DFT results

Within DFT (PBEsol), Zr at the coincidence interface of Mo(110) with TiN(001) (one solute atom per 0.84 nm², matched at 12:10 surface cells, rotated by 26.2°, TiN strained by -1.9% and -4.1%) (remark: the same calculation in r2SCAN missed its lab check; an idealized interface, with no sites tried inside the TiN; the fracture surfaces are metastable) is found to have a Rice-Wang change in work of separation per solute atom, solute on the TiN fracture surface (negative if embrittling) of 3.88 eV.

Within DFT (PBEsol), Ti replacing Al at the Σ7 (321) symmetric tilt boundary about [-111] in CsCl-type NiAl (one solute per 0.92 nm² of boundary area) (remark: not checked against measurements) is found to have a Rice-Wang embrittlement energy per solute atom, signed negative for embrittlers and positive for cohesion enhancers, solute not redistributed after cleavage of 0.27 eV.

Be-doped Cu(111)/bcc Ta(110) coincidence interface (solute coverage 1 atom per 0.78 nm², 14:10 coincidence cell, 10.2° rotation, Ta strained 3.1% and -2.7%) was studied in r2SCAN meta-GGA (remark: this method missed its lab check; an idealized interface, with no sites tried inside the Ta; the conductor would break within itself first), where its Rice-Wang change in work of separation per solute atom, solute on the Ta fracture surface (negative if embrittling) equals 0.87 eV and its areal change in interface separation energy caused by the solute, solute left on the Ta surface equals 0.18 J m⁻².

Within DFT (PBEsol), interstitial N at the coincidence interface of tetragonal MoSi2(110) with N-terminated TiN(111) (one solute per 0.71 nm² of interface, lattice-matched at 4:9 surface cells with a 0.1° twist, mismatch strain of 0.9% and 0.6% taken up by TiN) (remark: the same calculation in r2SCAN missed its lab check; an idealized interface, with no sites tried inside the TiN; the fracture surfaces are metastable) is found to have a Rice-Wang change in work of separation per solute atom, solute on the MoSi2 fracture surface (negative if embrittling) of -1.80 eV.

substitutional Ni on the Co site at the coincidence-site interface of Si-terminated CoSi2(111) and β-Si3N4(0001) (one solute per 0.49 nm² of interface, lattice-matched at 4:1 surface cells with a 0° twist, mismatch strain of -1.2% and -1.2% taken up by Si3N4) was studied in DFT (PBEsol) (remark: the same calculation in r2SCAN missed its lab check; an idealized interface, with no sites tried inside the Si3N4; depends on the coverage, as the cell is narrow; the fracture surfaces are metastable), where its Rice-Wang change in work of separation per solute atom, solute on the CoSi2 fracture surface (negative if embrittling) equals -0.03 eV.

Rh at the Σ19 (116)[1-10] symmetric tilt grain boundary in bcc Mo (one solute atom per 0.61 nm²) was studied in RPBE (remark: only its sign in r2SCAN was checked against measurements), where its free-surface minus interface segregation energy per solute atom (Rice-Wang, negative = embrittling), with the most stable site on either fracture surface equals -0.18 eV.

Within r2SCAN meta-GGA, magnesium at the Σ7 (321)[-111] symmetric tilt grain boundary in fcc rhodium (one solute per 0.81 nm² of boundary area) (remark: only its sign was checked against measurements; the host has moments that may be an artifact) is found to have a free-surface minus interface segregation energy per solute atom (Rice-Wang, negative = embrittling), with the most stable site on either fracture surface of -0.97 eV and a ΔW_sep (solute at its lowest-energy fracture-surface site) of -0.19 J m⁻².

Within DFT (PBEsol), W on the Al site at the coincidence interface between Al3Sc(111) and Ta-terminated TaN(0001) in the WC structure (one solute per 0.87 nm² of interface, lattice-matched at 1:4 surface cells with a 0° twist, mismatch strain of -1.6% and -1.6% taken up by TaN) (remark: the same calculation in r2SCAN missed its lab check; an idealized interface, with no sites tried inside the TaN; the conductor would break within itself first) is found to have a Rice-Wang change in work of separation per solute atom, solute on the TaN fracture surface (negative if embrittling) of 2.19 eV.

the Ir(111)/double-layer graphene coincidence interface containing Cu (solute coverage of one atom per 0.83 nm², surface unit cells matched 13:16, relative rotation 13.9°, -0.5% and -0.5% strain on graphene) was studied in rev-vdW-DF2 (remark: the same calculation in r2SCAN missed its lab check; an idealized interface, with no sites tried inside the graphene), where its Rice-Wang change in work of separation per solute atom, solute on the Ir fracture surface (negative if embrittling) equals -0.01 eV.

Cr segregant at the Ti-terminated Ir(111)/TiN(111) coincidence interface (one solute per 1.02 nm² of interface, lattice-matched at 16:13 surface cells with a 13.9° twist, mismatch strain of 0.8% and 0.8% taken up by TiN) was studied in DFT (PBEsol) (remark: the same calculation in r2SCAN missed its lab check; an idealized interface, with no sites tried inside the TiN; the conductor would break within itself first), where its Rice-Wang change in work of separation per solute atom, solute on the Ir fracture surface (negative if embrittling) equals -0.43 eV.

Within DFT (PBEsol), the Σ3 (112)[1-10] symmetric tilt CSL boundary in CsCl-type RhAl with Rh substituted by Co (one solute per 0.87 nm² of boundary area) (remark: not checked against measurements) is found to have a free-surface minus interface segregation energy per solute atom (Rice-Wang, negative = embrittling), with the most stable site on either fracture surface of 0.01 eV.

Within RPBE, Mn substituting for Ti at the coincidence interface of C54 TiSi2(001) with Si-terminated 3C-SiC(111) (one solute per 0.59 nm² of interface, 3:7 surface-cell match, rotation angle 10.7°, SiC under 1.6% and 1% in-plane strain, a shortest, c longest) (remark: the same calculation in r2SCAN missed its lab check; an idealized interface, with no sites tried inside the SiC) is found to have a Rice-Wang change in work of separation per solute atom, solute on the TiSi2 fracture surface (negative if embrittling) of 0.16 eV.